Computed values

| Compound | Case | Functional | Remark | ⁶⁷Zn quadrupole coupling C_Q (eQV_zz/h) [MHz] |
|---|---|---|---|---|
| low-density amorphous InGaZnO4 (5.24 g/cm³) | Zn atom (bonded to 4 O at 1.98 to 2.09 Å), quenched sample no. 2, free of defects | LAK on r2SCAN geometries | such values missed their lab check; a learned potential made the glass | 18.5 |